Simulation summary

[HSE06 ΔSCF on r²SCAN geometries] amorphous ternary oxide containing indium and zinc in a mole ratio of 5 to 1, O atom (neighbours In at 2.08 Å (which has 6 O), In at 2.17 Å (6 O), In at 2.28 Å (5 O), In at 2.29 Å (6 O)), defect-free quenched configuration #7 (remark: not checked against measurements; a learned potential made the glass): O 1s core-level binding energy shift relative to the O average in the defect-free film = 0.12 eV
[r²SCAN ΔSCF] amorphous ternary oxide containing indium and zinc in a mole ratio of 1 to 5, O atom (neighbours Zn at 1.94 Å (which has 4 O), Zn at 1.99 Å (4 O), Zn at 2.10 Å (5 O), In at 2.15 Å (6 O); 3.1 Å from the defect) at an O vacancy (charge +2; the missing O was bonded to 4 Zn; nearest metals Zn at 2.2 Å, Zn at 2.2 Å, Zn at 2.3 Å, Zn at 2.6 Å and In at 2.9 Å) (remark: not checked against measurements; a learned potential made the glass; without the cell's charged background, about 0.2 eV higher per unit of positive charge): O 1s core-level binding energy shift relative to the O average in the defect-free film = -0.17 eV
[HSE06 ΔSCF] Al2O3 on 4H-SiC(0001), O atom (bonded to 4 Al at 1.88 to 2.02 Å; 4.5 Å from the defect's centre; 2.8 Å into the amorphous Al2O3 from the interface at the Si face (0001) of 4H-SiC) at interstitial H (charge +1; 1.2 Å into the amorphous Al2O3 from the interface at the Si face (0001) of 4H-SiC) in a stack (remark: atoms' shifts narrowly missed their lab check; one small model of the interface): O 1s core-level shift relative to the same atom in the defect-free structure = 0.29 eV
[HSE06 ΔSCF on r²SCAN geometries] cubic Y2O3 in Ia-3, Al on Y's site next to a vacancy of O, charge +2, on the Y site with 6 O at 2.25 to 2.33 Å, atom: O with 1 Al at 1.85 Å and 3 Y at 2.30 to 2.62 Å, 1.9 Å from the defect (remark: such values missed their lab check): O 1s BE shift vs. pristine crystal = 1.15 eV
[HSE06 ΔSCF] GeO2/Ge(001) stack, O atom (bonded to 1 H at 0.99 Å and 2 Ge at 1.88 to 1.90 Å; bonded to the added H; 4.8 Å into the amorphous GeO2 from the interface) at interstitial H (charge +1; 3.8 Å into the amorphous GeO2 from the interface) in a stack (remark: atoms' shifts narrowly missed their lab check; one small model of the interface): O 1s core-electron binding energy shift (ΔCEBE), zeroed at the interior average of the amorphous GeO2 film without the defect = 2.84 eV
[LAK ΔSCF on r²SCAN geometries] amorphous ternary oxide containing indium and gallium in a mole ratio of 1 to 2, O atom (neighbours Ga at 1.84 Å (which has 4 O), Ga at 1.90 Å (4 O), Ga at 1.93 Å (4 O); 3.87 Å from the defect) at an O vacancy (charge +2; the missing O was bonded to 2 In and 1 Ga; nearest metals Ga at 2.2 Å, In at 2.5 Å, Ga at 2.5 Å, In at 2.9 Å and In at 3.5 Å) (remark: not checked against measurements; a learned potential made the glass; without the cell's charged background, about 0.2 eV higher per unit of positive charge): O 1s core-level binding energy shift relative to the O average in the defect-free film = 0.66 eV
[PBEsol ΔSCF on r²SCAN+rVV10 geometries] O-covered Ir(111) (0.25 ML, fcc sites, 2×2), O atom (in Cl3MoO; bonded to Mo, and to Ir of the surface) of reacted MoOCl4 (split into Cl3MoO (on Ir and O) and Cl (on Ir)), surface coverage 0.98 nm⁻² (remark: not checked against measurements; other products may be lower): BE(O 1s) + Φ(adsorbate-free surface) − BE(O 1s, O bonded to Mo in MoOCl4 gas) = -2.82 eV
[LAK ΔSCF on r²SCAN geometries] amorphous In-Ga-Zn oxide (In:Ga:Zn = 10:1:1), O atom (neighbours In at 2.09 Å (which has 4 O), In at 2.11 Å (6 O), In at 2.14 Å (5 O); 2.74 Å from the defect) at interstitial H (charge -1; as H on metal; nearest metals In at 1.7 Å, In at 2.0 Å, In at 3.1 Å, In at 3.5 Å and Ga at 3.7 Å) (remark: not checked against measurements; a learned potential made the glass; usually not the lowest form at this charge; without the cell's charged background, about 0.2 eV higher per unit of positive charge): O 1s core-level binding energy shift relative to the O average in the defect-free film = -0.36 eV
[PBEsol ΔSCF on r²SCAN+rVV10 geometries] La2O3(0001) (hexagonal, hydroxylated, 10.0 OH/nm²), O atom (in CHO2; bonded to C, and to La of the surface; accepting an H bond from O) of the adsorbed product of the step OH* + HCOOH → O2CH* + H2O, surface coverage 0.83 nm⁻² (remark: its lab check passed, but had no case like this; one of several forms of this termination; the surface is metastable, as it has a lower form; the substrate's O line converged slowly; the product may have lower forms; a little less sure, as it converged slowly): O 1s CLS relative to the substrate component = 3.60 eV
[r²SCAN ΔSCF on r²SCAN+rVV10 geometries] hydroxylated monoclinic HfO2(-111) surface (2.3 terminal OH/nm², 2.3 bridging OH/nm²), O atom (in C5CrO5; bonded to C; O-C 1.14 Å; one of 2 alike) of the adsorbed product of the step Cr(CO)6 → Cr(CO)5* + CO, surface coverage 0.76 nm⁻² (remark: not checked against measurements; the product may have lower forms; less sure, as electrons probably drifted into a level that the hole pulls down): E_B(O 1s) − E_B(O 1s, O bonded to C in Cr(CO)6 gas) = -1.05 eV, O 1s BE shift due to final-state effects, referenced to O bound to C in Cr(CO)6 vapor = -0.99 eV
[PBEsol ΔSCF on r²SCAN+rVV10 geometries] OH-terminated m-ZrO2(001) (7.5 bridging OH nm⁻²), O atom (in C7H12HfNO; bonded to H and Hf, and to Zr of the surface) of the adsorbed product of the step O-Hf(C5H5)(NMe2)2* + H2O → O-Hf(C5H5)(NMe2)(OH)* + HNMe2 (earlier: HfCp(NMe2)3 binds at O-H and loses NMe2 as HNMe2), surface coverage 0.93 nm⁻² (remark: not checked against measurements; the product may have lower forms): E_B(O 1s) − E_B(O 1s of O bonded to 2 H in gas-phase H2O) = -3.08 eV
[LAK ΔSCF on r²SCAN geometries] amorphous ternary oxide containing indium and gallium in a mole ratio of 1 to 1, O atom (of a hydroxyl; neighbours Ga at 1.98 Å (which has 5 O), In at 2.03 Å (4 O); H at 0.990 Å; 0.99 Å from the defect) at interstitial H (charge +1; as a hydroxyl; nearest metals In at 2.4 Å, Ga at 2.4 Å, Ga at 2.5 Å, In at 2.6 Å and In at 3.8 Å) (remark: a learned potential made the glass; without the cell's charged background, about 0.2 eV higher per unit of positive charge): O 1s core-level binding energy shift relative to the O average in the defect-free film = 1.74 eV